First-principles data

Formula, Space group, Functional, Calculated max. energy gap near EF [eV], Calculated highest occupied to lowest unoccupied eigenvalue gap [eV], lab value
SiO2, C2/c, MS0, 6.452, 6.452, "SiO2 (quartz, P3121): band gap = 9.0 eV (approximate)"